gas-phase reaction MoO2(acac)2 + cyclo[NHSiH2NHSiH2] → MoO(cyclo[NSiH2NHSiH2])(acac)2(OH), second reactant: a molecular model of a silazane ring of two Si; surface modeled: silicon nitride; acac: acetylacetonate / ωB97X-V / Hirshfeld charge on the Mo in the product: 0.98 e